a single silicon vacancy near the boundary between SiO₂ and (001) Si₀.₇₅Ge₀.₂₅ epitaxially strained to Si (3.5 Å into Si₀.₇₅Ge₀.₂₅ from interface 1, local environment 1 Ge + 3 Si) was studied in HSE (remark: one site in one model; a metastable level; the defect moves or rebonds away from this site; a nearby site is lower; a lower state of another sort isn't counted; this method missed its lab check; includes rebonding), where its ε_vert(+2→+1) − E_VBM(Si₀.₇₅Ge₀.₂₅) equals -0.20 eV and its 1D configuration coordinate offset ΔQ, charge states +2/+1 equals 11.2 amu^½ Å.